Simulation summary

1. L12 HfPt$_3$: r2SCAN energy above competing phases -143 meV/atom, states at Fermi level 0.05 per eV per atom
2. SrAgBi2O6 in Cmmm: r2SCAN energy above competing phases 63 meV/atom
3. rhombohedral Ba$_3$BiN in R3m, rhombohedral: r2SCAN+rVV10 energy above competing phases 55 meV/atom
4. KNaRhH5 in Cm: r2SCAN energy above competing phases 57 meV/atom
5. LiMgGaTeO6 in R3: HSE06 energy above competing phases 40 meV/atom
6. orthorhombic TaNiH$_2$ in Cmcm, orthorhombic: r2SCAN energy above competing phases 39 meV/atom
7. tetragonal K$_3$Li$_2$Au in P4/nmm, tetragonal: r2SCAN energy above competing phases 63 meV/atom, states at Fermi level 0.52 per eV per atom
8. monoclinic K$_2$LuScS$_4$ in P2/m, monoclinic: HSE06 energy above competing phases 6 meV/atom
9. rhombohedral potassium trichlorogermanate (KGeCl$_3$) in R$\bar{3}$, rhombohedral: r2SCAN+rVV10 energy above competing phases 70 meV/atom
10. orthorhombic Ru$_2$Ge$_3$: r2SCAN+rVV10 energy above competing phases -82 meV/atom
11. orthorhombic Sr$_4$H$_4$I$_3$Br in Pmm2, orthorhombic: r2SCAN+rVV10 energy above competing phases 7 meV/atom
12. orthorhombic KMnSb in Cmcm, orthorhombic: r2SCAN+rVV10 energy above competing phases 46 meV/atom
13. NaAlTe2 in Pna21: r2SCAN+rVV10 energy above competing phases 18 meV/atom
14. SrGa2I4 in I4/mmm: r2SCAN+rVV10 energy above competing phases 97 meV/atom
15. orthorhombic Y$_2$Se$_3$Br in Immm, orthorhombic: rev-vdW-DF2 energy above competing phases 43 meV/atom
16. MgAl2Te4 in R-3m: r2SCAN+rVV10 energy above competing phases 33 meV/atom
17. orthorhombic LiGa$_2$ in Imma, orthorhombic: r2SCAN energy above competing phases 27 meV/atom, states at Fermi level 0.21 per eV per atom
18. tetragonal LiLaSb$_2$ in P4/nmm, tetragonal: r2SCAN+rVV10 energy above competing phases -30 meV/atom, states at Fermi level 0.20 per eV per atom
19. trigonal GaSbCl in P$\bar{3}$m1, trigonal: r2SCAN+rVV10 energy above competing phases 77 meV/atom
20. trigonal YZn$_4$Al$_4$P$_8$ in P$\bar{3}$m1, trigonal: r2SCAN energy above competing phases 29 meV/atom, states at Fermi level 0.14 per eV per atom
21. K2CaTiO4 in I-4: r2SCAN energy above competing phases 61 meV/atom
22. monoclinic calcium phosphorofluoridate (CaPO$_3$F) in P2$_1$/m, monoclinic: r2SCAN energy above competing phases 47 meV/atom
23. orthorhombic LiBaCl$_3$ in Imma, orthorhombic: r2SCAN energy above competing phases 34 meV/atom
24. tetragonal Zr$_2$TiNbSb$_2$ in P$\bar{4}$m2, tetragonal: r2SCAN energy above competing phases -11 meV/atom, states at Fermi level 0.60 per eV per atom